First-principles data

reaction AlH(acac)* → Al(acac)* + H* on Ru(0001), acac: acetylacetonate
functional: optB88-vdW//rev-vdW-DF2
remark: the same calculation in rev-vdW-DF2 missed its lab check
barrier height from the adsorbed reactant to the transition state: 0.10 eV

amorphous sp²-bonded BN, one H2 molecule, at one cell's bottleneck, centred 1.6 Å from the nearest atom of the undisturbed glass, closest contact H to N 1.50 Å, at the transition state
functional: r2SCAN+rVV10
remark: the glass is a bond-switching model; for the intact gas, which may also react with the glass; the gas reacts beyond the saddle
highest harmonic frequency from the guest-only partial Hessian: 3680 cm⁻¹
2nd highest harmonic normal-mode frequency of the gas species with the glass network fixed: 1210 cm⁻¹
rigid-host harmonic frequency ω of guest mode 3 (in descending order of frequency): 1000 cm⁻¹
4th highest harmonic frequency of the guest (host atoms fixed): 890 cm⁻¹
5th highest harmonic frequency of the guest (host atoms fixed): 750 cm⁻¹

gaseous Mg(SH)2, name: bis(sulfanyl)magnesium
functional: ωB97M-V without VV10//ωB97X-D3(BJ)
dipole moment: 0.68 D

amorphous HfO2 with 6.7 OH per nm², inhibitor layer of trimethylamine (bound by NMe3 → NMe3*), 1.19 nm² cell, 0.8 molecules per nm²
functional: r2SCAN+rVV10
remark: one patch of a glass that a learned potential made; this layer may not form
mean N-Hf bond length to the surface: 2.56 Å
mean Bader charge of the largest adsorbed fragment of a molecule: 0.04 e
change in the surface-normal dipole moment per cell compared with the uninhibited surface, positive if its positive end is on the vacuum side: 0.26 e Å